DFT results

formula & symmetry & method & result \\
\hline
V$_{2}$MoTiN$_{4}$ & P$\bar{6}$m2, no. 187 & HSE06 & formation energy -1.02 eV per atom \\
ZnPbO$_{3}$ & R32, no. 155 & r2SCAN & volume 12.3 Å³ per atom \\
Y$_{2}$S$_{2}$Te & P$\bar{3}$m1, no. 164 & mTASK & hole mass (harmonic mean over directions) 0.437 m_e \\
MoNi$_{2}$Ag & P4/mmm, no. 123 & r2SCAN & density of states within about 0.2 eV of the Fermi level 0.667 states/eV per atom; mean Fermi velocity 4.422 10⁵ m/s \\